First-principles data

LDA run on HfSnO4 (space group P-3m1), +2% biaxial strain in the (0001) plane, other dimensions held finished: energy relative to the unstrained cell = 13.91 meV/atom, mean in-plane stress, positive in tension = 8.302 GPa
SCAN run on ZnGeN2 (space group R-3m) finished: computed band gap = 0.97 eV [experiment: ZnGeN2 (orthorhombic, Pna21): band gap 3.3 eV (direct)]
Stillinger-Weber (force field) run on Hg5Zn3S7Se (space group P3m1), -1.5% (11-20) biaxial strain finished: volume = 23.0 Å³ per atom
LDA run on VWO5 (space group I4mm) (remark: doubtful: it includes the strain energy of another functional's geometry) finished: formation energy = -2.43 eV per atom